Simulation summary

## C2MoZr (R-3m, #166)
DFT (r2SCAN) results
density of states within about 0.2 eV of the Fermi energy: 0.306 states/eV per atom
average electron speed at the Fermi level: 5.167 10⁵ m/s

## GeO8Si2Sn (P1, #1), -1.2% biaxial strain in the (001) plane
PW91 results
volume: 14.6 Å^3/atom

## Ge2SiSn (Cm, #8), +3% uniaxial strain along [100]
AM05 results
theoretical energy gap: 0.00 eV

## iron triantimonide (Im-3, #204)
DFT (PBE) results
theoretical energy gap: 0.00 eV
lab value: FeSb3 (skutterudite, Im-3): band gap 0.02 eV (approximate, from transport; annealed multilayer film, electrical transport)

## AsCaIn2P (P63mc, #186)
LAK results
remark: doubtful: it includes the strain energy of another functional's geometry
E_form: -0.76 eV atom⁻¹

## As3Ga2MnO12 (C2, #5)
PBE+U results
unit-cell parameter a: 8.997 Å
lattice parameter b: 5.097 Å
unit-cell edge length c: 11.86 Å
lattice parameter β (conventional cell): 90.10 °

## α-quartz silica, -1% biaxial strain in the (0001) plane
BKS (force field) results
lowest zone-centre optic mode frequency (negative when imaginary): 174.3 cm^-1

## AuTh (Cmcm, #63), -3% biaxial strain in the (001) plane
DFT (PBEsol) results
volume: 24.5 Å^3/atom